DFT results

Task: estimate the r²SCAN on r²SCAN+rVV10 geometries result for a surface Ni atom (bonded to 6 Si, and to Hf of the adsorbate; 1.4 Å below the adsorbate-free surface's top heavy atom; one of 2 alike) beside intact adsorbed HfI4 on clean NiSi(010) slab (Miller indices referred to the Pnma cell with b shortest) (surface concentration Γ = 0.89 nm⁻²) (remark: the thin slab distorts; the surface is metastable, as it has a lower form; partly dissociated, with a bond stretched by over 18%; at best metastable, as a reacted form is lower).
Answer: ground-state partial charge on Ni from Bader analysis -0.45 e and q_Bader(Ni) with the core hole (hole charge included) -0.06 e